SnPtS4 (P-4m2) by PBE0 → calculated VBM–CBM gap 2.99 eV
B4NAsSb2 (Amm2, #38) by vdW-DF2 → cell volume per atom 15.1 Å³/atom